DFT results

We ran PET-OMAD-S (machine-learned potential) on CsMg4As3 in P4/mmm, tetragonal and found that its G_VRH is 18.40 GPa, its aggregate Young's modulus Y (VRH) is 45.41 GPa, its C11 is 71.52 GPa, its C12 is 18.85 GPa, its C13 is 13.73 GPa and its C33 is 35.99 GPa.
When Sr2Ag2S2Se in C2/m is calculated with PBEsol, the G_VRH is 24.03 GPa, the aggregate Young's modulus Y (VRH) is 62.51 GPa, the highest Gamma-point phonon wavenumber of the calculated cell is 264.0 cm⁻¹, the Poisson's ratio (Hill) is 0.301, the polycrystalline longitudinal sound velocity is 4.026 km s⁻¹ and the shear sound speed (polycrystalline) is 2.149 km s⁻¹.
We ran PET-OMAD-S (machine-learned potential) on Mg2Ti2Zr in I4/mmm, tetragonal (remark: doubtful: it relaxed to a cell whose proportions differ from the given one's by over 8%) and found that its G_VRH is 21.90 GPa, its aggregate Young's modulus Y (VRH) is 58.90 GPa, its C11 is 127.9 GPa, its C12 is 12.29 GPa, its C13 is 50.95 GPa and its C33 is 84.26 GPa.
When Ga4Se5S in Cm is calculated with Hartree-Fock, the G_VRH is 17.07 GPa, the aggregate Young's modulus Y (VRH) is 40.07 GPa, the highest Gamma-point phonon wavenumber of the calculated cell is 376.1 cm⁻¹, the mixing energy relative to Ga2S3 and Ga2Se3 in the Cm structure is 5.070 meV/atom, the Poisson's ratio (Hill) is 0.174 and the polycrystalline longitudinal sound velocity is 3.338 km s⁻¹.
When MgAgCl3 in R-3, rhombohedral is calculated with PET-OMAD-S+D3(BJ) (machine-learned potential), the G_VRH is 10.65 GPa, the aggregate Young's modulus Y (VRH) is 29.77 GPa, the C11 is 76.40 GPa, the C12 is 43.55 GPa, the C13 is 37.62 GPa and the C33 is 56.74 GPa.
When ordered Mg1.5Cd1.5Zn2Sn in I4/mmm, tetragonal is calculated with PET-OMAD-S (machine-learned potential), the G_VRH is 13.58 GPa, the aggregate Young's modulus Y (VRH) is 37.71 GPa, the highest Gamma-point phonon wavenumber of the calculated cell is 222.0 cm⁻¹, the Poisson's ratio (Hill) is 0.389, the polycrystalline longitudinal sound velocity is 3.392 km s⁻¹ and the shear sound speed (polycrystalline) is 1.447 km s⁻¹.
We ran MACE-MPA-0 (machine-learned potential) on Ru7Rh2 in P-31m, trigonal and found that its G_VRH is 200.9 GPa, its aggregate Young's modulus Y (VRH) is 498.9 GPa, its C11 is 628.0 GPa, its C12 is 192.5 GPa, its C13 is 150.9 GPa and its C33 is 650.9 GPa.
We ran SevenNet-l3i5 (machine-learned potential) on PbGe2Si2 in R3m and found that its G_VRH is 19.67 GPa, its aggregate Young's modulus Y (VRH) is 52.40 GPa, its C11 is 80.84 GPa, its C12 is 37.71 GPa, its C13 is 36.95 GPa and its C33 is 82.61 GPa.
When CsPbSbBr6 in P312 is calculated with PBEsol, the G_VRH is 2.75 GPa, the aggregate Young's modulus Y (VRH) is 7.53 GPa, the C11 is 17.81 GPa, the C12 is 12.88 GPa and the C13 is 7.79 GPa.
When KNaAsH in P3m1, trigonal is calculated with MACE-MPA-0 (machine-learned potential), the G_VRH is 7.75 GPa, the aggregate Young's modulus Y (VRH) is 20.50 GPa, the C11 is 39.87 GPa, the C12 is 21.47 GPa, the C13 is 8.30 GPa and the C33 is 26.55 GPa.
We ran PET-OMAD-S (machine-learned potential) on NaRbTe in F-43m, cubic and found that its G_VRH is 2.41 GPa, its aggregate Young's modulus Y (VRH) is 6.85 GPa, its C11 is 25.06 GPa, its C12 is 9.82 GPa, its C44 is 0.82 GPa and its Poisson's ratio (Hill) is 0.423.
When Ca3ZnO4 in Cmmm, orthorhombic is calculated with MACE-MPA-0 (machine-learned potential), the G_VRH is 48.33 GPa, the aggregate Young's modulus Y (VRH) is 126.6 GPa, the Poisson's ratio (Hill) is 0.309, the polycrystalline longitudinal sound velocity is 6.660 km s⁻¹, the shear sound speed (polycrystalline) is 3.500 km s⁻¹ and the Debye temperature (elastic) is 493.9 K.
We ran PET-MAD-S 1.6 (machine-learned potential) on Na3Bi2SbTe6 in C2/m, monoclinic and found that its G_VRH is 17.34 GPa, its aggregate Young's modulus Y (VRH) is 43.35 GPa, its highest Gamma-point phonon wavenumber of the calculated cell is 144.3 cm⁻¹, its mixing energy relative to NaBiTe2 and NaSbTe2 in the R-3m structure is 0.161 meV/atom, its Poisson's ratio (Hill) is 0.250 and its polycrystalline longitudinal sound velocity is 2.989 km s⁻¹.
When In3Ga2AlAs6 in Pmm2, orthorhombic is calculated with PBEsol, the G_VRH is 32.63 GPa, the aggregate Young's modulus Y (VRH) is 83.31 GPa, the Poisson's ratio (Hill) is 0.277, the empirically estimated Vickers hardness is 4.927 GPa, the polycrystalline longitudinal sound velocity is 4.488 km s⁻¹ and the shear sound speed (polycrystalline) is 2.494 km s⁻¹.
When B5N4As in I-4, tetragonal is calculated with PET-MAD-S 1.6+D3(BJ) (machine-learned potential), the G_VRH is 276.4 GPa, the aggregate Young's modulus Y (VRH) is 623.1 GPa, the C11 is 619.7 GPa, the C12 is 81.10 GPa, the C13 is 132.3 GPa and the C33 is 576.8 GPa.
We ran SevenNet-l3i5 (machine-learned potential) on VSiW in I4mm and found that its G_VRH is 58.82 GPa, its aggregate Young's modulus Y (VRH) is 162.6 GPa, its C11 is 281.0 GPa, its C12 is 204.1 GPa, its C13 is 196.9 GPa and its C33 is 309.0 GPa.
We ran PBEsol on Al6P2AsSb3 in P3m1, trigonal and found that its G_VRH is 34.28 GPa, its aggregate Young's modulus Y (VRH) is 87.34 GPa, its C11 is 115.1 GPa, its C12 is 40.07 GPa and its C13 is 35.04 GPa.
We ran PBEsol on ZnIn2SnN4 in I-4 and found that its G_VRH is 58.72 GPa, its aggregate Young's modulus Y (VRH) is 154.9 GPa, its C11 is 186.2 GPa, its C12 is 123.7 GPa, its C13 is 120.8 GPa and its C33 is 181.9 GPa.
We ran SevenNet-l3i5 (machine-learned potential) on ZrAlGa2 in P4/mmm and found that its G_VRH is 14.50 GPa, its aggregate Young's modulus Y (VRH) is 41.44 GPa, its C11 is 115.8 GPa, its C12 is 80.27 GPa, its C13 is 86.73 GPa and its C33 is 135.3 GPa.
When Lu2H2ClI3 in P3m1, trigonal is calculated with PET-OMat-S+D3(BJ) (machine-learned potential), the G_VRH is 18.12 GPa, the aggregate Young's modulus Y (VRH) is 45.36 GPa, the C11 is 96.86 GPa, the C12 is 22.96 GPa, the C13 is 7.88 GPa and the C33 is 37.28 GPa.
When ordered P2Se0.5S0.5 in P-1, triclinic is calculated with PET-MAD-S 1.6+D3(BJ) (machine-learned potential), the G_VRH is 26.91 GPa, the aggregate Young's modulus Y (VRH) is 61.75 GPa, the highest Gamma-point phonon wavenumber of the calculated cell is 445.5 cm⁻¹, the mixing energy relative to P2Se and P2S in the P21/m structure is -1.097 meV/atom and the Poisson's ratio (Hill) is 0.147.
When ordered HfSi0.5Ge1.5N4 in C2/m, monoclinic is calculated with SevenNet-l3i5 (machine-learned potential), the G_VRH is 110.0 GPa, the aggregate Young's modulus Y (VRH) is 276.9 GPa, the highest Gamma-point phonon wavenumber of the calculated cell is 789.8 cm⁻¹, the mixing energy relative to Si3Ge3N8 and Hf3Ge3N8 in the R-3m structure is 90.78 meV/atom, the Poisson's ratio (Hill) is 0.259 and the polycrystalline longitudinal sound velocity is 6.648 km s⁻¹.
We ran PET-MAD-S 1.6 (machine-learned potential) on ordered Hf0.25Zr0.25Ti0.5N in Pmm2, orthorhombic and found that its G_VRH is 180.7 GPa, its aggregate Young's modulus Y (VRH) is 433.0 GPa, its Poisson's ratio (Hill) is 0.198, its polycrystalline longitudinal sound velocity is 7.650 km s⁻¹, its shear sound speed (polycrystalline) is 4.694 km s⁻¹ and its Debye temperature (elastic) is 700.8 K.
We ran PET-MAD-S 1.6+D3(BJ) (machine-learned potential) on BaSrSi in F-43m, cubic and found that its G_VRH is 14.27 GPa, its aggregate Young's modulus Y (VRH) is 36.77 GPa, its C11 is 62.27 GPa, its C12 is 12.32 GPa, its C44 is 9.63 GPa and its Poisson's ratio (Hill) is 0.288.